{"formula": "amorphous gallium zinc oxide with an atomic Ga:Zn ratio of 2:1", "case": "O atom (neighbours Ga at 1.83 Å (which has 3 O), Zn at 1.90 Å (4 O), Zn at 1.97 Å (4 O); 1.8 Å from the defect) at an O vacancy with one H 3.5 Å away (charge -1; as H on metal; the missing O was bonded to 2 Ga and 1 Zn; the metals nearest to the vacant site are Ga at 1.3 Å, Ga at 1.8 Å, Zn at 2.1 Å, Ga at 3.2 Å and Ga at 3.5 Å)", "xc": "LAK ΔSCF on r2SCAN geometries", "remark": "not checked against measurements; a learned potential made the glass; metals trap two of the electrons; without the cell's charged background, about 0.2 eV higher per unit of positive charge", "core-level O 1s binding-energy shift (relative to its element's mean in the defect-free film) [eV]": -1.32}
{"formula": "outward diffusion of H at the Co/Si-terminated CoSi(100) surface", "case": "the most weakly bound atom of an adsorbed layer of 10.3 H atoms/nm² (8 per cell), with the others left on the surface, from its most stable site 2.15 to 4.3 Å deep to that up to 2.15 Å deep", "xc": "rev-vdW-DF2", "remark": "not checked against measurements; metastable, as a structure with two adatoms bonded lies lower; a lower minimum on the inner side makes the barrier from there higher; not the effective barrier, as the route passes a lower minimum that would trap the atom", "energy of the saddle point relative to the starting site (without zero-point energy) [eV]": 0.49}
{"formula": "gas-phase ion-pair formation e⁻ + BCl2(Me-amd) → BCl2⁺ + Me-amd⁻ + e⁻", "case": "Me-amd: N,N'-dimethylacetamidinato", "xc": "CCSD(T)//ωB97X-D3(BJ)", "remark": "not checked against measurements", "thermochemical threshold energy at 0 K [eV]": 10.94}
{"formula": "B atom occupying an Zr site in amorphous Ru50Zr50", "case": "arithmetic mean over sites", "xc": "RPBE on r2SCAN geometries", "remark": "not checked against measurements; a learned potential made the glass; only 1 site gave a value; sites were chosen for an easy hop of the host's atom", "barrier to hop into a neighbouring Zr vacancy [eV]": 0.45}